- Co4 Mg1 Sn6 (#121): SevenNet-l3i5 (machine-learned potential) wavenumber of the lowest-lying optical phonon at the Brillouin zone centre (negative if imaginary) 46.41 cm-1